Calculated properties

Q: What does DFT-PBEsol give for a (11-20)-oriented surface of hexagonal NiBaO3 (P6_3mc, hexagonal) (t_film = 8.4 Å)?
A: The ionization energy is 4.9 eV.

Task: estimate the EAM (force field) result for a (0001)-oriented surface of rhombohedral WTa3 (R-3m, rhombohedral) (t_film = 5.6 Å).
Answer: surface energy 2.7 J/m2

Q: What does HSE06+D3 give for a two-dimensional crystal of monoclinic Sn3TiS8 (P2/m, monoclinic) (2 monolayers)?
A: The cleavage energy is 0.2 J/m2.

Q: What does DFT-PBEsol give for a (101)-oriented surface of tetragonal RhYPO (P4/nmm, tetragonal) (t_film = 10.5 Å)?
A: The density of states within about 0.2 eV of the Fermi level is 0.156 states/eV per atom.

Q: What does r²SCAN+SOC give for orthorhombic Ga4Y (Imma, orthorhombic) (remark: doubtful: it includes the strain energy of another functional's geometry)?
A: The energy of formation is -0.4 eV/atom.

Q: What does DFT-r2SCAN give for the point defect V(Ba)⁰ (next to 5 Ag and 2 Ga) in orthorhombic GaAg3Ba4 (Pmm2, orthorhombic) (32-atom cell, μi = μi(pure element))?
A: The defect formation energy is 1.8 eV.

Q: What does DFT (LDA) give for the point defect Ir(Y) in AlB2-type YB2 (site fraction 1/8)?
A: The substitution energy is 1.3 eV.

Q: What does CAM-B3LYP give for W substituting for Hf in HfO2 (P42/nmc) (6.25% W)?
A: The calculated widest gap near the Fermi level is 6.357 eV, the calculated gap between filled and empty levels is 6.357 eV, the net spin moment of the cell is 2 μB and the largest spin moment on one atom is 1.161 μB.
In experiments on HfO2 (phase not stated), the band gap is 5.6 eV (approximate, gate dielectric).

Q: What does rVV10 give for the point defect Al(Ni) in hexagonal NiCl2 (P6_3mc, hexagonal) (site fraction 1/18)?
A: The net spin moment of the cell is 33 μB and the largest spin moment on one atom is 1.484 μB.

Q: What does DFT-HSE06 give for a (110)-oriented surface of cubic AlOsMoLi (F-43m, cubic) (t_film = 8.5 Å)?
A: The calculated band gap is 0.0 eV.

Q: What does BEEF-vdW give for a (101)-oriented surface of tetragonal Ga5AgMg4 (P4/mmm, tetragonal) (t_film = 8.9 Å) (remark: doubtful: it includes the strain energy of another functional's geometry)?
A: The surface energy is 0.7 J/m2.

Q: What does DFT (LDA) give for the point defect Sn(Sb) in a sheet of Cu2Sb2S5 (site fraction 1/8) (remark: doubtful: the cells may differ in a second way, such as a distortion that only some of them made, so their differences needn't come from the stated change)?
A: The density of states within about 0.4 eV of the Fermi level is 0.519 states/eV per atom.